Relaxed structures from a DFT study of a Si dangling bond (backed by two Si and one O) near the interface of Al2O3 on Si(001)

They can include metastable forms and reference structures, such as a clean host or a free molecule. Learned potentials proposed many of the starting structures, and made any amorphous part.

A reaction's end (Al54FH5O94Si104), relaxed in r2SCAN:
258
Lattice="10.8885 0 0 0 10.8885 0 0.0498 0.3116 31.9149" pbc="T T T"
O 3.981 7.092 0.073
O 1.151 4.186 0.19
Si 8.295 2.548 0.529
Si 2.499 3.286 0.489
Si 5.094 5.95 0.488
Si 6.002 10.356 0.528
Si 0.038 5.348 0.578
Si 7.735 8.715 0.631
Si 10.63 0.404 0.66
Si 2.995 8.25 0.699
Si 6.828 1.298 1.849
Si 1.443 1.549 1.8
Si 1.318 6.969 1.791
Si 6.761 6.968 1.847
Si 9.429 4.156 1.893
Si 4.066 4.329 1.879
Si 9.455 9.68 1.895
Si 4.278 9.643 2.008
Si 5.453 2.828 3.108
Si 2.8 0.167 3.174
Si 10.891 2.848 3.226
Si 2.67 5.639 3.248
Si 8.118 5.578 3.194
Si 10.886 8.31 3.182
Si 8.179 0.123 3.355
Si 5.512 8.256 3.384
Si 6.778 4.195 4.543
Si 1.387 9.687 4.526
Si 4.108 1.53 4.568
Si 9.568 1.504 4.636
Si 1.348 4.234 4.593
Si 4.064 6.929 4.646
Si 9.514 6.946 4.557
Si 6.848 9.637 4.712
Si 0.045 0.128 5.948
Si 2.73 2.871 5.939
Si 8.171 2.881 5.942
Si 10.881 5.598 5.945
Si 2.717 8.331 5.948
Si 5.45 0.159 5.972
Si 5.439 5.547 5.951
Si 8.213 8.275 6.014
Si 1.384 1.497 7.319
Si 6.828 1.514 7.329
Si 4.087 4.214 7.32
Si 9.528 4.236 7.318
Si 6.811 6.911 7.327
Si 1.367 6.96 7.315
Si 4.081 9.674 7.324
Si 9.581 9.666 7.329
Si 2.729 0.135 8.695
Si 8.208 0.141 8.677
Si 5.455 2.877 8.681
Si 10.892 2.858 8.673
Si 2.742 5.59 8.671
Si 8.182 5.581 8.7
Si 0.032 8.319 8.696
Si 5.455 8.301 8.675
Si 4.101 1.502 10.024
Si 1.373 4.228 10.022
Si 9.543 6.976 10.039
Si 6.842 9.662 10.029
Si 9.546 1.5 10.078
Si 6.824 4.221 10.059
Si 4.109 6.934 10.058
Si 1.373 9.669 10.084
Si 5.501 0.172 11.36
Si 2.725 2.845 11.373
Si 8.155 2.851 11.435
Si 0.019 5.611 11.367
Si 5.514 5.607 11.434
Si 2.74 8.289 11.417
Si 8.191 8.316 11.43
Si 10.896 0.134 11.467
Si 4.141 4.171 12.688
Si 9.518 4.286 12.708
Si 4.164 9.681 12.672
Si 1.387 1.515 12.801
Si 6.811 1.477 12.836
Si 1.36 6.929 12.781
Si 9.501 9.676 12.85
Si 6.885 6.961 12.85
Si 2.805 5.515 14.007
Si 10.827 2.938 14.056
Si 5.513 8.42 14.104
Si 2.838 10.99 14.061
Si 5.43 2.858 14.168
Si 8.254 5.568 14.231
Si 10.861 8.274 14.171
Si 8.133 0.143 14.28
Si 4.135 6.968 15.26
Si 1.427 4.187 15.367
Si 1.42 9.675 15.374
Si 9.485 1.655 15.524
Si 6.808 4.191 15.542
Si 4.085 1.467 15.565
Si 9.582 6.938 15.691
Si 6.75 9.679 15.727
Si 0.443 0.603 16.428
Si 2.146 2.281 16.581
Si 2.665 8.14 16.62
Si 5.67 5.902 16.653
Si 0.51 5.806 16.763
Si 7.96 8.097 17.039
Si 5.579 0.431 17.112
Si 7.943 2.728 17.05
O 1.563 7.021 17.166
O 6.838 6.899 17.299
O 6.957 1.381 17.522
H 4.87 5.363 17.77
O 3.598 8.719 17.794
H 0.125 0.311 17.854
O 2.204 2.361 18.243
O 0.434 5.04 18.209
O 8.513 8.754 18.403
O 8.283 3.356 18.476
O 5.181 0.38 18.749
Al 1.625 0.868 19.301
Al 1.067 3.64 19.259
O 1.52 10.044 19.28
Al 7.026 0.89 19.425
Al 3.751 8.278 19.457
O 8.789 0.617 19.613
O 2.512 4.681 19.6
O 5.453 7.635 19.597
O 0.347 2.064 19.682
O 5.435 4.713 19.83
Al 1.176 6.064 19.754
O 7.938 5.625 19.866
Al 8.658 9.639 19.942
Al 6.276 6.173 20.035
O 2.266 7.488 20.004
O 10.708 7.225 20.093
Al 7.642 3.787 20.155
O 6.59 2.305 20.326
O 6.916 10.166 20.323
Al 4.438 0.213 20.442
Al 0.879 8.798 20.36
O 2.896 1.064 20.535
Al 9.843 1.607 20.639
Al 3.921 4.444 20.582
O 0.283 4.701 20.579
Al 9.146 6.635 20.711
O 4.292 9.402 20.719
O 10.191 9.645 20.809
Al 6.038 8.714 20.992
O 8.108 8.118 21.096
O 9.084 3.14 21.17
O 4.152 3.053 21.642
O 6.122 6.645 21.786
O 5.246 0.74 21.938
O 10.649 0.946 22.047
O 3.426 5.52 22.005
Al 2.82 1.941 22.075
Al 5.867 2.509 22.079
O 6.944 4.069 22.064
O 1.411 9.242 22.115
Al 10.469 4.444 22.16
O 9.105 5.694 22.239
O 1.527 3.147 22.365
Al 10.67 10.052 22.522
Al 4.675 6.479 22.764
O 6.237 9.155 22.755
O 7.391 1.681 22.915
Al 8.244 8.457 22.895
Al 6.688 10.946 22.926
Al 8.348 3.132 22.978
Al 2.192 4.667 22.981
O 0.739 5.626 23.07
Al 7.25 5.585 23.111
O 10.032 8.32 23.189
O 4.011 7.976 23.288
O 8.375 10.231 23.257
O 2.206 0.937 23.369
Al 2.463 8.801 23.415
Al 0.441 1.814 23.538
O 10.091 3.176 23.461
O 5.318 2.726 23.986
O 5.511 5.571 23.99
Al 0.047 7.009 23.98
O 7.684 7.162 23.958
O 7.988 4.359 24.317
Al 5.02 9.192 24.294
O 10.764 10.858 24.252
O 3.018 4.11 24.404
O 5.764 10.848 24.525
O 1.495 7.878 24.578
Al 4.767 4.205 24.708
O 3.246 9.794 24.728
Al 9.155 10.5 24.842
Al 2.188 0.485 25.121
Al 5.092 1.436 25.126
O 1.066 2.079 25.334
O 10.283 6.19 25.394
Al 8.921 5.073 25.597
Al 7.459 7.688 25.652
O 5.777 8.316 25.661
O 8.612 9.054 25.699
O 3.469 1.617 25.781
Al 2.318 3.225 25.89
O 8.573 0.594 26.222
Al 2.053 8.454 26.195
O 7.744 6.092 26.428
O 1.472 10.237 26.432
O 4.466 4.328 26.478
O 1.831 4.953 26.453
O 5.889 2.018 26.604
O 3.528 7.446 26.702
O 9.911 4.245 26.843
Al 0.302 5.745 26.994
Al 3.345 5.713 27.012
Al 7.369 1.372 27.206
O 0.9 7.522 27.214
Al 5.208 8.087 27.398
Al 8.282 9.767 27.369
Al 4.703 2.865 27.696
O 7.363 8.29 27.702
Al 0.433 10.86 27.731
O 2.758 2.961 27.879
Al 9.711 2.98 27.994
O 9.989 9.702 27.974
Al 7.675 6.579 28.149
O 7.989 2.671 28.163
O 5.749 6.559 28.24
O 10.619 1.504 28.33
O 7.084 10.891 28.261
O 9.576 6.775 28.407
O 4.724 9.393 28.385
Al 10.7 8.108 28.48
O 4.428 1.321 28.795
O 0.639 5.149 28.778
O 3.364 5.411 28.765
O 1.793 10.903 28.945
Al 2.689 1.52 28.986
O 5.602 3.787 28.97
Al 5.467 10.732 29.12
Al 2.076 4.222 29.214
O 8.005 5.241 29.298
Al 5.029 5.452 29.377
Al 7.308 3.663 29.506
Al 9.873 5.372 29.614
O 9.891 3.487 29.702
O 0.564 8.508 29.933
O 1.613 2.562 30.022
Al 10.803 2.018 30.181
Al 1.356 9.91 30.381
F 3.153 4.191 30.85
O 5.608 10.919 30.883
O 0.268 0.345 31.006
O 5.594 5.64 30.991
O 7.445 3.121 31.134
O 10.174 6.065 31.171
H 8.2 8.652 31.161
H 4.416 1.282 31.418
H 4.926 2.723 31.352
O 2.592 9.659 31.518
O 4.207 2.192 31.73
O 9.714 1.955 31.88

A reaction's end (Al54FH5O94Si104), relaxed in r2SCAN:
258
Lattice="10.8885 0 0 0 10.8885 0 0.0498 0.3116 31.9149" pbc="T T T"
H 3.019 0.876 0.123
O 1.344 4.01 0.14
O 3.99 7.095 0.117
Si 5.074 5.918 0.501
Si 5.996 10.379 0.507
Si 8.403 2.607 0.578
Si 0.217 5.199 0.566
Si 10.667 0.437 0.68
Si 3.007 8.251 0.748
Si 7.7 8.693 0.655
Si 2.399 2.952 0.847
Si 6.864 1.315 1.805
Si 1.37 6.898 1.803
Si 4.075 4.231 1.865
Si 6.752 6.929 1.875
Si 9.475 9.652 1.854
Si 9.541 4.147 1.962
Si 4.294 9.649 2.04
Si 1.27 1.447 2.18
Si 5.49 2.791 3.123
Si 8.155 5.562 3.208
Si 0.006 8.258 3.161
Si 2.808 0.084 3.315
Si 8.189 0.105 3.326
Si 2.706 5.567 3.264
Si 5.514 8.232 3.411
Si 10.803 2.843 3.458
Si 4.14 1.511 4.612
Si 6.807 4.162 4.558
Si 9.528 6.931 4.579
Si 1.377 9.591 4.586
Si 9.49 1.44 4.747
Si 1.376 4.223 4.674
Si 4.072 6.884 4.666
Si 6.869 9.62 4.712
Si 0.042 0.075 5.989
Si 5.47 0.126 6
Si 2.756 2.842 5.989
Si 8.13 2.846 6.018
Si 5.462 5.515 5.964
Si 10.887 5.588 5.989
Si 2.718 8.258 5.995
Si 8.224 8.259 6.03
Si 1.39 1.459 7.341
Si 9.531 4.207 7.344
Si 6.822 6.886 7.341
Si 4.088 9.635 7.338
Si 6.805 1.48 7.394
Si 4.109 4.192 7.352
Si 1.367 6.923 7.375
Si 9.581 9.631 7.372
Si 2.736 0.098 8.712
Si 8.21 0.112 8.714
Si 10.898 2.826 8.692
Si 5.445 2.851 8.731
Si 2.752 5.553 8.706
Si 8.187 5.556 8.721
Si 0.032 8.292 8.739
Si 5.461 8.27 8.692
Si 1.376 4.192 10.045
Si 4.091 1.471 10.054
Si 9.551 1.475 10.101
Si 6.829 4.198 10.083
Si 4.114 6.909 10.079
Si 9.541 6.946 10.068
Si 1.377 9.645 10.109
Si 6.84 9.631 10.052
Si 5.5 0.145 11.379
Si 2.718 2.813 11.4
Si 0.023 5.582 11.384
Si 2.744 8.264 11.434
Si 10.9 0.112 11.489
Si 8.16 2.828 11.454
Si 5.518 5.584 11.454
Si 8.188 8.289 11.451
Si 4.14 4.146 12.698
Si 9.52 4.262 12.724
Si 4.162 9.657 12.688
Si 1.382 1.491 12.826
Si 6.813 1.452 12.848
Si 1.361 6.905 12.794
Si 6.883 6.939 12.87
Si 9.5 9.653 12.863
Si 2.806 5.492 14.015
Si 10.826 2.917 14.072
Si 5.511 8.399 14.117
Si 2.835 10.963 14.075
Si 5.43 2.835 14.172
Si 8.255 5.548 14.241
Si 10.858 8.251 14.179
Si 8.135 11.01 14.291
Si 4.129 6.949 15.268
Si 1.426 4.171 15.374
Si 1.411 9.654 15.384
Si 9.483 1.637 15.535
Si 6.803 4.174 15.54
Si 4.085 1.447 15.566
Si 9.579 6.919 15.7
Si 6.747 9.66 15.734
Si 0.442 0.588 16.436
Si 2.149 2.266 16.578
Si 2.656 8.122 16.623
Si 5.666 5.882 16.653
Si 0.506 5.789 16.768
Si 7.94 2.721 17.044
Si 7.955 8.077 17.042
Si 5.58 0.418 17.106
O 1.56 7.001 17.184
O 6.837 6.874 17.308
O 6.954 1.374 17.515
H 4.864 5.341 17.766
O 3.597 8.716 17.782
H 0.129 0.303 17.864
O 2.213 2.35 18.239
O 0.424 5.021 18.212
O 8.51 8.743 18.402
O 8.274 3.357 18.466
O 5.182 0.375 18.742
Al 1.088 3.63 19.249
Al 1.628 0.856 19.29
O 1.536 10.031 19.269
Al 7.026 0.898 19.411
Al 3.75 8.286 19.446
O 8.79 0.626 19.596
O 2.534 4.683 19.563
O 5.455 7.647 19.567
O 0.357 2.059 19.679
Al 1.19 6.057 19.739
O 5.457 4.714 19.818
O 7.947 5.639 19.845
Al 8.66 9.65 19.927
Al 6.284 6.187 19.994
O 2.274 7.482 20
Al 7.631 3.801 20.138
O 10.717 7.216 20.079
O 6.591 2.309 20.315
Al 0.881 8.791 20.345
O 6.918 10.178 20.317
Al 4.445 0.209 20.429
O 2.903 1.057 20.516
Al 9.838 1.622 20.621
Al 3.933 4.442 20.557
O 0.331 4.685 20.585
Al 9.143 6.657 20.69
O 4.298 9.401 20.711
O 10.197 9.65 20.785
Al 6.045 8.712 20.973
O 9.083 3.158 21.147
O 8.11 8.133 21.08
O 4.156 3.052 21.615
O 6.126 6.666 21.749
O 5.242 0.748 21.928
O 10.625 0.954 22.037
O 6.949 4.085 22.043
O 3.434 5.512 21.986
Al 2.841 1.92 22.061
Al 5.87 2.521 22.06
Al 10.462 4.464 22.142
O 1.402 9.231 22.095
O 9.11 5.715 22.22
O 1.562 3.131 22.393
Al 10.668 10.059 22.504
Al 4.677 6.495 22.723
O 6.25 9.159 22.734
O 7.389 1.694 22.898
Al 8.235 8.474 22.881
Al 6.697 10.952 22.902
Al 8.348 3.145 22.96
Al 2.203 4.669 22.972
O 0.749 5.631 23.047
Al 7.253 5.605 23.085
O 4.008 7.989 23.243
O 10.025 8.329 23.159
O 8.384 10.245 23.248
O 2.19 0.894 23.317
O 10.094 3.194 23.433
Al 2.455 8.793 23.391
Al 0.453 1.83 23.502
Al 0.046 7.022 23.93
O 7.689 7.175 23.945
O 5.319 2.765 23.953
O 5.52 5.604 23.953
O 10.784 10.842 24.24
O 7.977 4.377 24.298
Al 5.009 9.203 24.26
O 3.018 4.189 24.445
O 5.766 10.851 24.491
O 1.491 7.869 24.558
Al 4.793 4.244 24.692
O 3.226 9.774 24.714
Al 9.168 10.514 24.837
Al 2.173 0.459 25.074
Al 5.119 1.45 25.076
O 1.074 2.084 25.285
O 10.292 6.178 25.337
O 3.482 1.589 25.643
Al 8.902 5.089 25.582
Al 7.439 7.719 25.634
O 5.746 8.317 25.618
O 8.609 9.07 25.696
Al 2.378 3.15 25.839
O 8.567 0.629 26.186
Al 2.034 8.486 26.177
O 7.776 6.147 26.437
O 1.482 10.263 26.447
O 4.569 4.399 26.462
O 5.905 2.039 26.557
O 1.891 4.905 26.643
O 3.499 7.482 26.719
O 9.905 4.25 26.793
Al 0.306 5.801 26.895
Al 3.481 5.755 27.039
Al 7.381 1.401 27.194
O 0.817 7.572 27.151
Al 5.221 8.168 27.386
Al 8.274 9.798 27.359
O 2.855 2.905 27.687
Al 4.787 2.911 27.679
O 7.267 8.345 27.652
Al 0.468 10.916 27.761
Al 9.688 3.015 27.986
O 9.985 9.778 27.955
O 7.979 2.687 28.185
O 5.673 6.595 28.212
Al 7.648 6.653 28.159
O 7.093 10.922 28.242
O 10.627 1.554 28.331
O 4.698 9.485 28.335
Al 10.688 8.187 28.477
O 9.439 6.995 28.586
Al 1.915 4.291 28.674
O 0.512 5.344 28.662
O 4.503 1.414 28.818
O 3.357 5.337 28.81
O 5.651 3.85 28.93
Al 2.772 1.65 29.012
O 1.862 11.04 28.959
Al 5.48 10.782 29.12
O 7.99 5.279 29.25
Al 5.035 5.461 29.382
Al 7.318 3.701 29.541
Al 9.829 5.464 29.615
O 9.94 3.576 29.65
O 1.63 2.852 29.752
O 0.65 8.654 29.856
Al 10.899 2.166 30.159
Al 1.456 10.019 30.379
O 5.668 10.839 30.858
O 0.464 0.52 31.048
O 5.58 5.683 30.981
O 7.742 3.358 31.154
O 10.325 5.971 31.2
H 8.151 8.614 31.184
H 4.527 2.425 31.5
F 5.394 2.838 31.556
O 2.607 9.692 31.587
O 3.108 2.08 31.658
O 9.807 2.012 31.907

A reaction's end (Al54FH5O94Si104), relaxed in r2SCAN:
258
Lattice="10.8885 0 0 0 10.8885 0 0.0498 0.3116 31.9149" pbc="T T T"
O 1.303 4.035 0.143
O 3.977 7.052 0.12
Si 5.07 5.895 0.524
Si 5.975 10.383 0.531
Si 8.371 2.58 0.57
Si 0.186 5.219 0.573
Si 10.657 0.444 0.677
Si 2.993 8.214 0.737
Si 7.676 8.693 0.66
Si 2.364 2.976 0.843
Si 6.84 1.308 1.839
Si 1.35 6.895 1.821
Si 9.459 9.655 1.849
Si 9.498 4.149 1.943
Si 4.051 4.216 1.87
Si 6.728 6.934 1.891
Si 4.254 9.646 2.024
Si 1.248 1.46 2.175
Si 5.461 2.789 3.142
Si 8.127 5.559 3.213
Si 10.875 8.263 3.166
Si 2.778 0.086 3.302
Si 8.184 0.1 3.339
Si 2.691 5.562 3.273
Si 10.768 2.842 3.447
Si 5.48 8.243 3.41
Si 4.111 1.5 4.617
Si 6.781 4.161 4.569
Si 9.509 6.928 4.58
Si 1.359 9.597 4.589
Si 1.346 4.221 4.67
Si 4.049 6.888 4.672
Si 6.845 9.618 4.714
Si 9.471 1.446 4.757
Si 0.024 0.077 5.993
Si 5.449 0.124 6.005
Si 2.728 2.838 5.987
Si 8.107 2.846 6.027
Si 5.439 5.519 5.971
Si 10.868 5.586 5.992
Si 2.696 8.261 6
Si 8.201 8.256 6.03
Si 1.372 1.458 7.348
Si 9.512 4.205 7.349
Si 6.803 6.885 7.346
Si 4.069 9.632 7.343
Si 6.783 1.478 7.4
Si 4.084 4.189 7.351
Si 1.348 6.922 7.379
Si 9.56 9.629 7.371
Si 2.719 0.097 8.718
Si 8.191 0.11 8.716
Si 10.88 2.825 8.697
Si 5.423 2.85 8.733
Si 2.733 5.551 8.709
Si 8.169 5.554 8.726
Si 0.013 8.291 8.74
Si 5.443 8.268 8.697
Si 4.074 1.469 10.059
Si 9.534 1.471 10.104
Si 1.359 4.19 10.05
Si 6.811 4.195 10.085
Si 4.098 6.905 10.083
Si 9.525 6.944 10.072
Si 1.36 9.642 10.112
Si 6.824 9.628 10.056
Si 5.486 0.143 11.383
Si 2.703 2.81 11.404
Si 10.896 5.58 11.388
Si 2.728 8.261 11.437
Si 8.144 2.825 11.456
Si 5.503 5.581 11.457
Si 8.174 8.287 11.455
Si 10.885 10.997 11.492
Si 4.128 4.142 12.701
Si 9.506 4.258 12.727
Si 4.149 9.653 12.691
Si 1.37 1.486 12.83
Si 1.348 6.902 12.798
Si 6.801 1.448 12.852
Si 6.87 6.935 12.873
Si 9.488 9.648 12.867
Si 2.795 5.489 14.017
Si 10.815 2.914 14.075
Si 5.499 8.396 14.12
Si 2.823 10.958 14.078
Si 5.419 2.831 14.174
Si 8.244 5.544 14.245
Si 10.847 8.247 14.185
Si 8.124 11.006 14.295
Si 4.119 6.945 15.271
Si 1.417 4.167 15.377
Si 1.401 9.65 15.39
Si 9.475 1.632 15.537
Si 6.793 4.17 15.543
Si 4.078 1.44 15.568
Si 9.571 6.912 15.705
Si 6.739 9.653 15.737
Si 0.435 0.585 16.442
Si 2.144 2.262 16.578
Si 2.649 8.117 16.627
Si 5.656 5.878 16.656
Si 0.501 5.784 16.773
Si 7.934 2.717 17.043
Si 7.948 8.072 17.046
Si 5.576 0.411 17.108
O 1.554 6.996 17.194
O 6.829 6.867 17.315
O 6.951 1.369 17.518
H 4.852 5.341 17.77
O 3.596 8.711 17.782
H 0.125 0.305 17.872
O 2.215 2.346 18.24
O 0.425 5.013 18.218
O 8.504 8.738 18.406
O 8.27 3.353 18.466
O 5.185 0.366 18.746
Al 1.634 0.852 19.291
Al 1.099 3.624 19.25
O 1.546 10.026 19.269
Al 7.029 0.893 19.411
Al 3.754 8.285 19.446
O 8.794 0.622 19.596
O 2.546 4.679 19.557
O 5.46 7.648 19.566
O 0.364 2.055 19.685
Al 1.199 6.052 19.735
O 5.472 4.709 19.819
O 7.954 5.637 19.842
Al 8.665 9.648 19.929
Al 6.292 6.188 19.983
O 2.282 7.477 20.002
Al 7.629 3.799 20.136
O 10.724 7.211 20.076
O 6.593 2.303 20.318
Al 0.889 8.785 20.342
O 6.922 10.177 20.327
Al 4.452 0.203 20.433
O 2.911 1.053 20.516
Al 9.841 1.62 20.621
Al 3.944 4.439 20.553
O 0.35 4.68 20.592
Al 9.15 6.655 20.685
O 4.303 9.396 20.718
O 10.206 9.647 20.782
Al 6.05 8.706 20.977
O 9.086 3.157 21.144
O 8.119 8.13 21.08
O 4.165 3.05 21.614
O 6.133 6.665 21.743
O 5.243 0.745 21.935
O 10.627 0.952 22.039
O 6.956 4.082 22.044
O 3.443 5.507 21.985
Al 2.855 1.913 22.062
Al 5.876 2.517 22.062
Al 10.468 4.468 22.141
O 1.412 9.224 22.093
O 9.117 5.715 22.215
O 1.577 3.124 22.402
Al 10.68 10.055 22.499
Al 4.687 6.49 22.719
O 6.26 9.154 22.739
O 7.396 1.69 22.899
Al 8.246 8.469 22.878
Al 6.706 10.948 22.901
Al 8.356 3.141 22.956
Al 2.214 4.666 22.974
O 0.758 5.626 23.052
Al 7.262 5.601 23.08
O 4.021 7.983 23.245
O 10.036 8.327 23.159
O 8.396 10.241 23.239
O 2.195 0.885 23.312
O 10.103 3.195 23.428
Al 2.468 8.789 23.388
Al 0.465 1.835 23.494
O 5.532 5.602 23.95
Al 0.062 7.024 23.93
O 7.697 7.169 23.941
O 5.326 2.763 23.955
O 10.804 10.829 24.24
O 7.992 4.378 24.297
Al 5.021 9.197 24.264
O 3.03 4.192 24.452
O 5.775 10.846 24.492
O 1.51 7.864 24.558
Al 4.808 4.245 24.695
O 3.236 9.766 24.717
Al 9.185 10.496 24.825
Al 2.169 0.45 25.067
Al 5.115 1.444 25.07
O 1.075 2.085 25.282
O 10.303 6.195 25.34
O 3.478 1.579 25.63
Al 8.918 5.098 25.576
Al 7.444 7.71 25.626
O 5.756 8.315 25.628
O 8.612 9.059 25.686
Al 2.389 3.143 25.833
O 8.568 0.615 26.162
Al 2.06 8.485 26.175
O 7.781 6.143 26.439
O 1.497 10.258 26.447
O 4.602 4.407 26.466
O 5.899 2.029 26.554
O 1.916 4.913 26.658
O 3.523 7.485 26.738
O 9.943 4.263 26.777
Al 0.325 5.808 26.898
Al 3.515 5.756 27.053
Al 7.389 1.399 27.159
O 0.845 7.572 27.154
Al 8.277 9.804 27.343
Al 5.244 8.17 27.406
O 2.882 2.904 27.671
Al 4.812 2.923 27.686
O 7.277 8.352 27.66
Al 0.482 10.905 27.76
Al 9.734 3.012 27.947
O 9.986 9.782 27.922
O 8.019 2.705 28.097
O 5.696 6.592 28.238
Al 7.661 6.661 28.159
O 7.108 10.94 28.238
O 10.639 1.548 28.318
O 4.728 9.487 28.363
O 9.465 6.985 28.544
Al 10.692 8.199 28.453
Al 1.943 4.293 28.666
O 0.527 5.327 28.669
O 4.511 1.427 28.832
O 3.4 5.313 28.82
O 5.725 3.841 28.922
Al 2.772 1.649 28.985
O 1.871 11.039 28.955
Al 5.499 10.799 29.13
O 8.014 5.305 29.275
Al 5.079 5.437 29.409
Al 7.421 3.696 29.471
O 9.888 3.562 29.643
Al 9.852 5.481 29.607
O 1.617 2.848 29.713
O 0.614 8.691 29.84
Al 10.895 2.161 30.151
Al 1.455 10.029 30.385
O 5.693 10.951 30.871
O 0.452 0.527 31.043
O 5.617 5.661 31.013
O 7.618 3.252 31.13
H 5.037 2.022 31.232
O 10.307 5.993 31.195
H 8.119 8.613 31.187
H 6.008 3.169 31.502
O 2.609 9.607 31.543
F 2.846 2.142 31.678
O 5.091 2.888 31.657
O 9.771 2.006 31.885
